DFT results

* glassy SiB0.471 (ρ = 2.021 g/cm³): r2SCAN+rVV10 (remark: a learned potential made the glass) Young modulus 101 GPa, average number of nearest neighbors per atom 4.40, average bond distance 2.166 angstrom, ΔE_form 0.382 eV/atom, scalar pressure -4.4 GPa
* glassy tantalum barium oxide (Ta0.61Ba0.39O1.915): r²SCAN (remark: a learned potential made the glass) static dielectric constant 14.7
* glassy germanium gallium zinc oxide (Ge0.64Ga0.25Zn0.11O1.765): r2SCAN+rVV10 (remark: a learned potential made the glass) density 4.457 g/cm³, Young modulus 67.1 GPa, average cation coordination number 4.32, average bond distance 1.825 angstrom, ΔE_form -1.75 eV/atom
* glassy (Sn0.72Zr0.28)O2: r2SCAN+rVV10 (remark: a learned potential made the glass) density 6.176 g/cm³, Young modulus 130 GPa, average cation coordination number 6.04, average bond distance 2.090 angstrom, ΔE_form -2.25 eV/atom
* amorphous As37Ag5S58: r2SCAN with HSE06's shift (remark: a learned potential made the glass; this method failed a lab check: Tauc gap, between like materials) calculated optical band gap (Tauc) 1.81 eV
* glassy Se-Ge-Sn (16 at.% Ge and 10 at.% Sn, balance Se): r2SCAN with HSE06's shift (remark: a learned potential made the glass; this method failed a lab check: Tauc gap, between like materials) calculated optical band gap (Tauc) 1.62 eV
* amorphous Fe61P25Co14: r²SCAN (remark: a learned potential made the glass) density 7.169 g/cm³, average number of nearest neighbors per atom 12.0, average bond distance 2.542 angstrom, ΔE_form -0.164 eV/atom
* glassy indium zinc silicon oxide (In0.59Zn0.21Si0.2O1.495): r²SCAN (remark: a learned potential made the glass) static dielectric constant 12.7
* glassy Se-S-Ag-Sn (12 at.% S, 5 at.% Ag and 5 at.% Sn, balance Se): r2SCAN with HSE06's shift (remark: a learned potential made the glass) n at 1550 nm 3.170
* amorphous Si50B33Al17 oxide: r²SCAN (remark: a learned potential made the glass) static dielectric constant 4.10
* glassy zirconium silicon tantalum yttrium oxide (Zr0.68Si0.16Ta0.1Y0.06O2.02): r2SCAN+rVV10 (remark: a learned potential made the glass) density 5.340 g/cm³, Young modulus 124 GPa, average cation coordination number 6.03, average bond distance 2.078 angstrom, ΔE_form -3.48 eV/atom
* glassy tantalum hafnium lanthanum oxide (Ta0.73Hf0.19La0.08O2.325): r2SCAN with HSE06's shift (remark: a learned potential made the glass) calculated optical band gap (Tauc) 4.84 eV, n at 633 nm 2.071
* glassy Al-Zr-O (cation ratio Al:Zr = 86:14): r2SCAN+rVV10 (remark: a learned potential made the glass) density 3.647 g/cm³, Young modulus 156 GPa, average cation coordination number 4.94, average bond distance 1.875 angstrom, ΔE_form -3.30 eV/atom
* glassy Sb-Te-Se (27 at.% Te and 15 at.% Se, balance Sb): r2SCAN+rVV10 (remark: a learned potential made the glass) density 5.841 g/cm³, Young modulus 23.8 GPa, average number of nearest neighbors per atom 2.74, average bond distance 2.846 angstrom, ΔE_form 0.00773 eV/atom
* amorphous Hf58Al36Ti6 oxide: r2SCAN with HSE06's shift (remark: a learned potential made the glass) calculated optical band gap (Tauc) 4.46 eV, n at 633 nm 1.981
* amorphous Sb24Ge6Te70: HSE06 (remark: a learned potential made the glass) calculated electronic band gap ignoring tail states 1.24 eV
* glassy Si31.9Y9.5O19.9N38.7: r2SCAN+rVV10 (remark: a learned potential made the glass) density 3.511 g/cm³, Young modulus 160 GPa, average cation coordination number 4.55, average bond distance 1.939 angstrom, ΔE_form -1.87 eV/atom
* glassy hafnium lead oxide (Hf0.5Pb0.5O1.5): r²SCAN (remark: a learned potential made the glass) static dielectric constant 22.1
* glassy (Hf0.82Ti0.18)O2: r2SCAN with HSE06's shift (remark: a learned potential made the glass) calculated optical band gap (Tauc) 4.53 eV, n at 633 nm 2.139
* amorphous Hf74Si26 oxynitride with 11% N: r²SCAN (remark: a learned potential made the glass) static dielectric constant 13.7
* glassy Te-As-Ge-Sb (29 at.% As, 22 at.% Ge and 10 at.% Sb, balance Te): r2SCAN with HSE06's shift (remark: a learned potential made the glass) n at 1550 nm 4.600
* glassy Al22.3B19O52.3N6.5: r2SCAN+rVV10 (remark: a learned potential made the glass) density 2.651 g/cm³, Young modulus 106 GPa, average cation coordination number 3.88, average bond distance 1.665 angstrom, ΔE_form -2.68 eV/atom
* amorphous As19Se76S5: r2SCAN with HSE06's shift (remark: a learned potential made the glass; this method failed a lab check: Tauc gap, between like materials) calculated optical band gap (Tauc) 1.49 eV
* glassy zinc germanium indium oxide (Zn0.5Ge0.3In0.2O1.4): r²SCAN (remark: a learned potential made the glass) static dielectric constant 11.2